Calculated properties

1. sodium hafnium oxide Na₂Hf₂O₅ (space group C2/m): HSE06 calculated bandgap energy 5.04 eV